Q: What does optPBE-vdW give for HfV6Sn6 (P6/mmm)?
A: The density of states within about 0.4 eV of the Fermi level is 0.676 states/eV per atom.

Task: estimate the r2SCAN meta-GGA result for InGa$_{2}$Sb$_{3}$ (No. 20).
Answer: density of states within about 0.4 eV of the Fermi level 0.409 states/eV per atom

Q: What does HSE06 hybrid DFT give for Cr on the vanadium site (site 2 of 2) in V$_{3}$Mo$_{8}$ (No. 12) (1 in 9)?
A: The density of states within about 0.4 eV of the Fermi level is 0.433 states/eV per atom.

Q: What does HSE06 hybrid DFT give for Ca$_{2}$AuCuP$_{2}$ (No. 187) (remark: doubtful: the average over energy may be far from the value at the Fermi level itself, and can even change the other way)?
A: The density of states within about 0.4 eV of the Fermi level is 0.145 states/eV per atom.

Task: estimate the DFT (PBEsol) result for Sr on the Ba site in Ba$_{2}$Au$_{4}$AgZn$_{3}$ (No. 21) (1 in 6).
Answer: density of states within about 0.4 eV of the Fermi level 0.418 states/eV per atom

Task: estimate the r2SCAN meta-GGA result for Sr2PdAg (P4/mmm).
Answer: density of states within about 0.4 eV of the Fermi level 0.467 states/eV per atom

Q: What does v2-sregTM give for Si on the In site in La$_{2}$Ag$_{4}$InGa$_{3}$ (No. 115) (1 in 4)?
A: The density of states within about 0.4 eV of the Fermi level is 0.584 states/eV per atom.

Task: estimate the HSE12s result for Ni on the Co site (site 2 of 2) in NbWIr$_{3}$Co$_{3}$ (No. 38) (1 in 12).
Answer: density of states within about 0.4 eV of the Fermi level 0.334 states/eV per atom, spin polarisation near the Fermi level 22.88 %, net spin moment of the cell 19.78 μB and largest spin moment on one atom 2.306 μB

Task: estimate the mBEEF result for Pd$_{5}$Si (No. 63).
Answer: density of states within about 0.4 eV of the Fermi level 0.646 states/eV per atom

Q: What does r²SCAN+SOC give for Li$_{2}$Tl (No. 63)?
A: The density of states within about 0.4 eV of the Fermi level is 0.274 states/eV per atom.

Task: estimate the HSE06 hybrid DFT result for a neutral vacancy on the Nb sublattice (site 2 of 5) in TiNb$_{14}$Al (No. 123) (32-atom cell).
Answer: density of states within about 0.4 eV of the Fermi level 0.847 states/eV per atom

Q: What does r2SCAN meta-GGA give for CsCl-type ruthenium monoaluminide (remark: doubtful)?
A: The density of states within about 0.4 eV of the Fermi level is 0.677 states/eV per atom.

Q: What does HSE12s give for Au on the Ag site in AgInGa$_{2}$ (No. 123) (1 in 8)?
A: The density of states within about 0.4 eV of the Fermi level is 0.326 states/eV per atom.

Task: estimate the HSE06 hybrid DFT result for a neutral N vacancy in Hf6N2O (P-31m) (27-atom cell).
Answer: density of states within about 0.4 eV of the Fermi level 0.407 states/eV per atom

Task: estimate the r²SCAN+rVV10 result for a neutral Ca vacancy in Ca2Au3Zn4Sn (P-4m2) (30-atom cell).
Answer: density of states within about 0.4 eV of the Fermi level 0.372 states/eV per atom

Task: estimate the DFT (PBEsol) result for N on the C site (site 2 of 2) in Hf$_{4}$GaC$_{3}$ (No. 194) (1 in 18).
Answer: density of states within about 0.4 eV of the Fermi level 0.206 states/eV per atom

Task: estimate the HSE06 hybrid DFT result for a neutral vacancy on the Ag sublattice in AgZn$_{4}$ (No. 12) (30-atom cell).
Answer: density of states within about 0.4 eV of the Fermi level 0.235 states/eV per atom

Q: What does SCAN+rVV10 give for a neutral vacancy on the Ca sublattice (site 1 of 2) in Ca$_{2}$Au$_{2}$PSb (No. 156) (24-atom cell) (remark: doubtful)?
A: The density of states within about 0.4 eV of the Fermi level is 0.262 states/eV per atom.

Task: estimate the OFR2 result for Zr$_{4}$AlN$_{2}$ (No. 63).
Answer: density of states within about 0.4 eV of the Fermi level 0.414 states/eV per atom

Task: estimate the r²SCAN+rVV10 result for neutral Mn on the Ta site in TaVMn$_{2}$Ir$_{2}$Al$_{2}$ (No. 115) (32-atom cell) (remark: doubtful: the run may have ended in a false, metastable or unconverged electronic or spin state).
Answer: density of states within about 0.4 eV of the Fermi level 0.457 states/eV per atom, spin polarisation near the Fermi level -35.39 %, net spin moment of the cell 7.947 μB and largest spin moment on one atom 3.730 μB

Q: What does OFR2 give for Zr substituting for Ti (site 1 of 3) in HfTi5N5 (C2/m) (10% Zr)?
A: The density of states within about 0.4 eV of the Fermi level is 0.466 states/eV per atom.

Task: estimate the r2SCAN meta-GGA result for Au2Ag (I4/mmm) (remark: doubtful).
Answer: density of states within about 0.4 eV of the Fermi level 0.272 states/eV per atom

Task: estimate the r2SCAN meta-GGA result for Cd substituting for Pd (site 3 of 5) in MnPd14Au (P4/mmm) (1 in 28).
Answer: density of states within about 0.4 eV of the Fermi level 1.122 states/eV per atom, spin polarisation near the Fermi level -20.35 % and largest spin moment on one atom 4.331 μB

Task: estimate the r²SCAN+SOC result for ordered Ta$_{0.25}$Nb$_{1.75}$C (No. 8) (middle pair).
Answer: density of states within about 0.4 eV of the Fermi level 0.343 states/eV per atom

Task: estimate the DFT (PBEsol) result for O on the C site (next to 2 Hf and 4 Zr) in HfZr$_{6}$C$_{2}$N$_{5}$ (No. 44) (1 in 4).
Answer: density of states within about 0.4 eV of the Fermi level 0.288 states/eV per atom

Q: What does r²SCAN+D3(BJ)-ATM give for V$_{2}$W (No. 139)?
A: The density of states within about 0.4 eV of the Fermi level is 1.159 states/eV per atom.

Task: estimate the vdW-DF result for a neutral vacancy on the Ir sublattice (next to 4 Ir and 6 Zn) in SrIr$_{5}$Zn$_{7}$ (No. 5) (26-atom cell).
Answer: density of states within about 0.4 eV of the Fermi level 0.524 states/eV per atom

Q: What does r2SCAN meta-GGA give for a neutral vacancy on the N sublattice (site 1 of 4) in ordered Hf$_{0.875}$Zr$_{0.125}$N (No. 2) (32-atom cell)?
A: The density of states within about 0.4 eV of the Fermi level is 0.302 states/eV per atom.

Task: estimate the DFT (PBEsol) result for Ca$_{3}$Al$_{4}$Sn$_{2}$ (No. 157).
Answer: density of states within about 0.4 eV of the Fermi level 0.342 states/eV per atom

Task: estimate the DFT (PBEsol) result for MgTiOs2 (Cmmm).
Answer: density of states within about 0.4 eV of the Fermi level 0.922 states/eV per atom, shear modulus (Hill average) 86.28 GPa, Young's modulus (Hill average) 224.0 GPa, Poisson's ratio (Hill average) 0.298, longitudinal speed of sound in a polycrystal 4.838 km/s and transverse speed of sound in a polycrystal 2.593 km/s

Task: estimate the OFR2 result for Pb on the Sc site in NiAs-type scandium monotelluride (No. 194) (1 in 24).
Answer: density of states within about 0.4 eV of the Fermi level 0.805 states/eV per atom

Q: What does DFT (PBEsol) give for CePtSi (No. 109) (remark: doubtful: the average over energy may be far from the value at the Fermi level itself, and can even change the other way)?
A: The density of states within about 0.4 eV of the Fermi level is 2.664 states/eV per atom.